Simulation summary

According to r2SCAN+rVV10, glassy Zn0.57Al0.18Si0.18Sn0.07O1.34 (remark: a learned potential made the glass) has an average BEC of Al of 2.78 e, an average BEC of O of -1.90 e, an average BEC of Si of 3.21 e, an average BEC of Sn of 3.82 e and an average BEC of Zn of 2.11 e.
According to r2SCAN+rVV10, glassy Hf0.95Nb0.05O2.025 (remark: a learned potential made the glass) has a specific heat capacity in the harmonic approximation at 500 K of 0.326 J/(g K) and a specific heat capacity in the harmonic approximation at 600 K of 0.337 J/(g K).
At the r2SCAN level, melt-quenched amorphous Co0.42Fe0.27Ta0.18Ni0.13 (remark: a learned potential made the glass) shows a volumetric mass density of 10.7 g cm⁻³.
At the r2SCAN+rVV10 level, glassy Si–B–N (46 at.% Si, 5 at.% B and 49 at.% N, mass density 2.811 g cm⁻³) (remark: a learned potential made the glass; this method failed its lab check; its conductivities tend to be low) shows a κAF(600 K) of 1.45 W/m-K.